DFT results

According to r2SCAN+D4, (C2H8N)2(Br2)Br2 (P-1, no. 2) has a density of 2.21 g/cm³ and an energy above competing phases of 86 meV/atom.

At the r2SCAN meta-GGA level, Zr3Rh3Sn2Bi (Imm2, no. 44) shows a net magnetic moment of 0.00 μB per atom.

According to r2SCAN+D4, Lu2I2Br (C2/m, no. 12) has a formation energy of -1.32 eV per atom.

At the r2SCAN+rVV10 level, BaLaAgS3 (Cmcm) shows a density of 5.14 g/cm³, an energy above competing phases of -20 meV/atom and a cohesive energy of 5.10 eV/atom.

At the G0W0 with the Bethe-Salpeter equation (from r2SCAN) level, LiPO3 (C2/c) (remark: estimated for the indirect exciton, with the direct one at 8.91 eV) shows a calculated optical gap by G0W0 and the Bethe-Salpeter equation of 8.81 eV.

At the DFT (PBE) level, SmNi2Ge2 (P4/nmm, no. 129) shows a volume of 16.5 Å³ per atom.

At the r2SCAN+rVV10 level, CaMnGe (P4/nmm, no. 129) shows a formation energy of -0.63 eV per atom.

At the RPBE level, La2BiAs (R-3m, no. 166) (compare: mixture) shows a volume in RPBE of 34.03 Å³ per atom and a formation energy in RPBE of -1.276 eV per atom.

According to HSE06 hybrid DFT, TlVO2F2 (P2_1/m, no. 11) has a calculated band gap of 2.69 eV.

According to DFT (PBE), MnB (Pnma, no. 62) has a formation energy of -0.48 eV per atom. Experimentally, MnB (orthorhombic, Pnma) has a formation enthalpy of -75.3 kJ/mol (298.15 K).

According to r2SCAN meta-GGA, LiHg (Fm-3m) has a density of 8.36 g/cm³, a cohesive energy of 1.22 eV/atom and a states at Fermi level of 0.30 per eV per atom.

According to DD-r2SCANH with spin-orbit coupling, Na2GeO3 (Cmc2_1, no. 36) has a calculated band gap of 7.26 eV.